AsSb3Te6 (R3m) by r2SCAN+rVV10 => mass density 6.33 g/cm³, decomposition energy ΔE_d (compound minus competing phases) 8 meV per atom, cohesive energy per atom 2.74 eV per atom
Zn16O15N (Cm) by B3LYP => mass density 5.48 g/cm³, decomposition energy ΔE_d (compound minus competing phases) 58 meV per atom
InSbTe3 (R3m) by HSE06 => theoretical band gap 0.31 eV
bixbyite indium oxide, copper in an interstitial position (Cu_i) by a hydrogen-like model (on r2SCAN's band mass) (remark: a hydrogen-like estimate) => donor transition level below the conduction band minimum 0.03 eV